Simulation summary

transition-state theory on RPBE with r2SCAN+rVV10's prefactor gives the Cu monomer on Al(111) with a quarter of the first-layer atoms replaced by Ag (remark: not checked against measurements; the added element's arrangement is assumed) a surface-diffusion hop rate per path, lowest-barrier direction, 25 °C of 1.6e+07 s⁻¹, a surface-diffusion hop rate per path, lowest-barrier direction, 100 °C of 1.8e+08 s⁻¹, a surface-diffusion hop rate per path, lowest-barrier direction, 250 °C of 2.8e+09 s⁻¹ and a surface-diffusion hop rate per path, lowest-barrier direction, 400 °C of 1.3e+10 s⁻¹. transition-state theory on PBEsol with r2SCAN+rVV10's prefactor gives Ir/Pt(100) (single adatom) (remark: the same calculation in r2SCAN+rVV10 missed its lab check on barriers; functionals disagree on its spin) a surface-diffusion hop rate per path, lowest-barrier direction, 25 °C of 6.1e-14 s⁻¹, a surface-diffusion hop rate per path, lowest-barrier direction, 100 °C of 8.4e-09 s⁻¹, a surface-diffusion hop rate per path, lowest-barrier direction, 250 °C of 0.0062 s⁻¹ and a surface-diffusion hop rate per path, lowest-barrier direction, 400 °C of 11 s⁻¹. transition-state theory on rev-vdW-DF2 with r2SCAN+rVV10's prefactor predicts that a single Mn adatom on monolayer 1T-HfSe2 (remark: the same calculation in r2SCAN+rVV10 missed its lab check on barriers; a closer site of lower spin may have been missed) has a surface-diffusion hop rate per path, lowest-barrier direction, 25 °C of 99 s⁻¹, a surface-diffusion hop rate per path, lowest-barrier direction, 100 °C of 13000 s⁻¹, a surface-diffusion hop rate per path, lowest-barrier direction, 250 °C of 3.5e+06 s⁻¹ and a surface-diffusion hop rate per path, lowest-barrier direction, 400 °C of 7.7e+07 s⁻¹. transition-state theory on rev-vdW-DF2 with r2SCAN+rVV10's prefactor gives an isolated vanadium atom adsorbed on the graphene basal plane (remark: the same calculation in r2SCAN+rVV10 missed its lab check on barriers; a closer site of lower spin may have been missed) a surface-diffusion hop rate per path, lowest-barrier direction, 25 °C of 2.4e+08 s⁻¹, a surface-diffusion hop rate per path, lowest-barrier direction, 100 °C of 1.4e+09 s⁻¹, a surface-diffusion hop rate per path, lowest-barrier direction, 250 °C of 1.1e+10 s⁻¹ and a surface-diffusion hop rate per path, lowest-barrier direction, 400 °C of 3.3e+10 s⁻¹.